Calculated properties

When an O atom (in a molecule with no bond to the surface; bonded to H and C; donating an H bond to O) of intact adsorbed CF3COOH on SiO2 (amorphous, Si-CH3 coverage 4.1 nm⁻²) (adsorbate coverage of 0.69 per nm²) is calculated with HSE06 ΔSCF on r2SCAN+rVV10 geometries (remark: its lab check passed, but had no case like this; one small patch, and a learned potential made the glass), the O 1s core-level binding energy (CLBE, from the surface's pre-adsorption vacuum level, aligned to one measured peak) is 539.24 eV and the O 1s binding energy shift relative to the substrate peak is 1.96 eV.